Simulation summary

FePtNi, slab cut parallel to the (100) plane, ca. 8 Å thick, in the ordered crystal's own setting, outermost Fe sites occupied by Mn
functional: DFT (PBEsol)
net magnetic moment μ: 1.45 μB per atom